DFT results

La2CoRu2 (space group Immm) by r²SCAN with spin–orbit coupling -> orbital moments (spins along c, La) 0.002 μB, orbital moments (spins along c, Ru) 0.031 μB, orbital moments (spins along a, La) -0.003 μB, orbital moments (spins along a, Ru) 0.026 μB